compound, symmetry, functional, remark, alloy formation enthalpy from the Amm2 parent compounds Sr2NiAuAl4 and Sr2NiAgAl4 [meV atom⁻¹]
AgAl8AuNi2Sr4, Cm, vdW-DF2, doubtful: it includes the strain energy of another functional's geometry, 0.525